Calculated properties

wurtzite BP (P6<sub>3</sub>mc, No. 186), at a pressure of 4 GPa by PBEsol on HSE06 bands+SOC → hole drift mobility μ<sub>p</sub> (∥ c, T = 300 K) 1642 cm² V⁻¹ s⁻¹ [lab value: BP (sphalerite, F-43m) at ambient pressure: hole mobility 70 cm²/(V s) (300 K, low-temperature form)]